Simulation summary

| crystal | case | functional | remark | result |
|---|---|---|---|---|
| interstitial H in amorphous In-Ga-Zn oxide (In:Ga:Zn = 3:1:1) | mean over sites | HISS | a learned potential made the glass; not checked against measurements; in r2SCAN it would probably ionise first at some sites | Ea,min of a single metal-to-metal H hop, q = -1 0.83 eV |
| oxygen vacancy in amorphous In–Ga–Zn–O (In:Ga:Zn = 2:3:1) | mean over sites | DD-PBE0 | a learned potential made the glass; not checked against measurements | minimum single-hop barrier for vacancy migration, q = +2 0.66 eV |
| H interstitial in an amorphous In-Zn mixed oxide (In:Zn = 2:1 by moles of metal) | mean over sites | HSE06 (relaxed in HSE06) | a learned potential made the glass; not checked against measurements | lowest one-hop O–O proton transfer barrier, q = +1 0.74 eV |
| V_O defect in amorphous InGaZnO4 with a low density of 5.53 g/cm³ | mean over sites | DD-PBE0 | a learned potential made the glass; not checked against measurements | minimum single-hop barrier for vacancy migration, q = +2 0.71 eV |
| interstitial H in amorphous In-Zn oxide (In:Zn = 1:1) | mean over 6 sites with 1 In + 1 Zn around the site | hybrid DFT (HSE06) | a learned potential made the glass; not checked against measurements; in r2SCAN it would probably ionise first at some sites; a larger cell would probably lower r2SCAN's barrier at some sites | Ea,min of a single metal-to-metal H hop, q = -1 1.01 eV |
| oxygen vacancy in amorphous In–Ga–Zn–O (In:Ga:Zn = 1:1:2) | mean over sites | HISS | a learned potential made the glass; not checked against measurements; in r2SCAN it would probably ionise first at most sites; a larger cell would probably lower r2SCAN's barrier at most sites | minimum single-hop barrier for vacancy migration, q = 0 2.09 eV |
| oxygen vacancy in amorphous In–Ga–Zn–O (In:Ga:Zn = 1:3:2) | mean over 5 sites with 1 In + 1 Ga + 1 Zn around the O site | hybrid DFT (HSE06) | a learned potential made the glass; not checked against measurements | minimum single-hop barrier for vacancy migration, q = +2 0.62 eV |
| H_i in a-In-Ga-Zn-O (In:Ga:Zn = 5:1:6) | mean over sites | DD-PBE0 | a learned potential made the glass; not checked against measurements; only 8 of 28 sites gave a value; in r2SCAN it would probably ionise first at some sites; a larger cell would probably lower r2SCAN's barrier at most sites | minimum barrier for a single hop converting M–H to hydroxyl, q = -1 1.24 eV |
| H interstitial in an amorphous In-Ga mixed oxide (In:Ga = 3:1 by moles of metal) | mean over 3 sites with 1 In + 1 Ga around the hydroxyl's O | hybrid DFT (HSE06) | a learned potential made the glass; not checked against measurements | lowest one-hop O–O proton transfer barrier, q = +1 0.68 eV |
| interstitial H in amorphous In-Zn oxide (In:Zn = 1:3) | mean over 4 sites with 1 In + 2 Zn around the site | hybrid DFT (HSE06) | a learned potential made the glass; not checked against measurements; in r2SCAN it would probably ionise first at some sites; a larger cell would probably lower r2SCAN's barrier at some sites | Ea,min of a single metal-to-metal H hop, q = -1 1.04 eV |
| O vacancy binding two H atoms in amorphous In-Ga-Zn-O (In:Ga:Zn = 10:1:1) | mean over sites | HSE06 (relaxed in HSE06) | a learned potential made the glass; not checked against measurements; in r2SCAN it would probably ionise first at some sites; a larger cell would probably lower r2SCAN's barrier at most sites | minimum activation barrier for one-step conversion of two M–H bonds to one M–H bond and one O–H bond at charge 0 1.46 eV |
| an O vacancy holding one H in amorphous In-Ga-Zn oxide (In:Ga:Zn = 2:1:3) | mean over sites | DFT (r2SCAN) | a learned potential made the glass; not checked against measurements; in r2SCAN it would probably ionise first at some sites | Ea,min of a single metal-to-metal H hop, q = +1 1.69 eV; minimum barrier for a single hop converting M–H to hydroxyl, q = +1 1.22 eV |